Simulation summary

We ran DFT-PBEsol on the (100) surface of U3O8 (space group Cmmm) (6.9 Å film) and found that its average nearest-neighbor distance ⟨dNN⟩ is 2.098 Å, its film thickness (nucleus to nucleus) is 5.794 Å and its minimum distance between any two atoms is 2.062 Å. We ran HISS on the (111) surface of Rb2MnI6 (space group Fm-3m) (12.8 Å film) and found that its ionization energy is 6.4 eV. When wurtz-stannite Ag2CdSnS4 is calculated with DFT-HSE06, the atomic volume is 25 A^3/atom. We ran DFT-HSE06 on Li3PS2O2 (space group Fmm2, No. 42) (remark: doubtful: it includes the strain energy of another functional's geometry) and found that its mixing enthalpy with respect to I-42m Li3PO4 and I-42m Li3PS4 is 92.75 meV per atom.